At the r2SCAN with HSE06 band edges level, the Sn–InP(001) interface (remark: this method failed a lab check: a barrier's change between two contacts on one III–V crystal; this method failed a lab check: a barrier's change between two nitrides or other such compounds on Si or Ge) shows an n-SBH of 0.27 eV and a p-SBH of 1.07 eV. Experimentally, Sn on InP has a Schottky barrier for electrons of 0.35 eV (300 K, n-type, highest reported value). According to r2SCAN+rVV10 with HSE06 band edges, YAg(110) deposited on Ge2Sb2Te5(0001) (remark: this method failed a lab check: a barrier's change between two metals on one substrate) has an n-SBH of -0.21 eV and a p-SBH of 0.54 eV. According to r2SCAN with HSE06 band edges, the NiAl–CdTe(001) interface (remark: this method failed a lab check: a barrier's change between two contacts on one III–V crystal; this method failed a lab check: a barrier's change between two nitrides or other such compounds on Si or Ge) has an n-SBH of 0.32 eV and a p-SBH of 0.92 eV. At the hybrid DFT (HSE06) level, Ag(110)/GaAs(110) interface with O on the As site (2.2×10¹⁴ per cm²) (remark: an idealized interface; the same calculation in r2SCAN failed its lab check on Si and Ge) shows an electron SBH of 0.72 eV and a Schottky barrier height to p-type material, φ_Bp of 0.63 eV. At the r2SCAN+rVV10 with HSE06 band edges level, ML SnS/Cd(10-10) (remark: this method failed a lab check: a barrier's change between two contacts, against spectra) shows an n-SBH of 0.85 eV and a p-SBH of 1.287 eV. According to r2SCAN+rVV10 with HSE06 band edges, TiAl(110) deposited on InGaP2(001) [zincblende (100)] (remark: this method failed a lab check: a barrier's change between two metals on one substrate) has an n-SBH of 0.76 eV and a p-SBH of 1.02 eV. According to r2SCAN with HSE06 band edges, the Sc3RuC4–AlP(110) interface (remark: this method failed its lab check) has an n-SBH of 0.51 eV and a p-SBH of 1.75 eV. According to r2SCAN with HSE06 band edges, the Sc–InGaP2(001) interface (remark: this method failed a lab check: a barrier's change between two contacts on one III–V crystal; this method failed a lab check: a barrier's change between two nitrides or other such compounds on Si or Ge) has an n-SBH of 0.60 eV and a p-SBH of 1.13 eV.